Simulation summary

1. cassiterite (SnO2), point defect Mn_Sn, charge +1, spin 2, about C2v symmetry, nucleus: Sn with 6 O at 2.02 to 2.25 Å, 3.94 Å from the atom with the most spin, mean of 2 alike: PBEsol on HSE06 geometries (remark: the isotropic part lacks core polarization) isotropic ¹¹⁹Sn hyperfine coupling a 23.8 MHz, axial ¹¹⁹Sn hyperfine coupling b (A∥ = a + 2b) 0.52 MHz